DFT results

Within scalar-relativistic r2SCAN, an isolated pair of neutral Be and Sb atoms (lowest electronic state found, spin-unrestricted) is found to have an expectation value of the S² operator with the atoms 1.5 Å apart of 0.76, an expectation value of the S² operator with the atoms 1.6 Å apart of 0.76, an expectation value of the S² operator with the atoms 1.8 Å apart of 0.76, an expectation value of the S² operator with the atoms 2 Å apart of 0.77 and an expectation value of the S² operator with the atoms 2.2 Å apart of 3.76.

an isolated pair of neutral As and Sr atoms (lowest electronic state found, spin-unrestricted) was studied in scalar-relativistic r2SCAN, where its expectation value of the S² operator with the atoms 1.3 Å apart equals 0.75, its expectation value of the S² operator with the atoms 1.4 Å apart equals 0.75, its expectation value of the S² operator with the atoms 1.5 Å apart equals 0.75, its expectation value of the S² operator with the atoms 1.6 Å apart equals 0.75, its expectation value of the S² operator with the atoms 1.8 Å apart equals 0.75 and its expectation value of the S² operator with the atoms 2 Å apart equals 0.76.